1. MgZnSn2As4 (space group No. 82): DFT-r2SCAN (remark: doubtful) lattice thermal conductivity in the c direction at 300 K 13.18 W/m·K
2. Mg2NBr (space group No. 166): DFT-r2SCAN (remark: doubtful: two programs disagree under PBEsol) lattice thermal conductivity in the c direction at 300 K 3.812 W/m·K